We ran r²SCAN on Al3Ni2La in P6/mmm and found that its average DOS within approximately ±0.4 eV of the Fermi level is 0.623 states/eV per atom.

We ran HSE06 on the ScLuY2O6 (11-20) surface in P-6m2 (t_film = 7.2 Å) and found that its electron affinity is 1.4 eV.

When a thin (010)-oriented layer of Al7Ga2W2 (with a thickness of about 12 Å, orientation given in the ordered crystal's own axes) is calculated with HSE06, the calculated band gap Eg is 0.0 eV.

When the neutral point defect V(Sn) (site 5 of 7) in ordered Sn0.5Ge0.5 in R3m (Ge-rich case, periodic cell with 42 atoms) is calculated with PBEsol, the formation enthalpy is 0.9 eV.

When the point defect Ag(Si) (next to 3 Co and 6 Ti) in CoTiSi in P-62m (1-in-9 replacement) is calculated with r²SCAN, the cell length a is 6.128 Å, the lattice parameter c is 3.586 Å, the ⟨dNN⟩ (dopant site, 9-fold coordination) is 2.605 Å and the relative change in volume per atom is 1.983 %.

When the HfLi2K2Se4 (010) surface in C2/m (t_film = 6.0 Å) is calculated with HSE06, the E_vac − E_VBM is 3.7 eV.

When ordered YSe0.25S1.75 in P1 is calculated with r²SCAN, the average volume per atom is 23 Å³/atom.

When Co4MoNb3Si4 in Pm is calculated with PET-OMat-S (machine-learned potential), the isotropic shear modulus μ (Hill approximation) is 118.6 GPa, the Young's modulus (Voigt–Reuss–Hill average) is 300.8 GPa, the frequency of the highest optical mode at Γ in the computed cell is 439.6 1/cm, the alloy formation enthalpy from the Pnma parent compounds NbCoSi and MoCoSi is -4.204 meV/atom, the isotropic Poisson ratio (VRH) is 0.268 and the isotropic aggregate VP is 7.043 km/s.